With DFT-HSE06, we obtain for Zr3Ti3AgIn [R3] a D(E) averaged from about 0.4 eV below to about 0.4 eV above EF of 0.689 states/eV per atom, a polycrystalline shear modulus in the Voigt-Reuss-Hill approximation of 61.07 GPa, a polycrystalline Young's modulus (Hill) of 154.2 GPa, a maximum phonon frequency at Γ (simulation cell) of 301.5 cm-1, an enthalpy of mixing ΔH_mix from the Pm-3 end members Zr6AgIn and Ti6AgIn of 33.09 meV/atom and a ν_VRH of 0.262.